Calculated properties

| Crystal | Space group | Case | Functional | Calculated band gap [eV] |
|---|---|---|---|---|
| MgCd$_{2}$Hg$_{2}$S$_{5}$ | I-4m2 | - | LDA | 0.7 |
| TiBi$_{2}$(101) slab | I4/mcm | 11.2 Å thick | optB86b-vdW | 0.0 |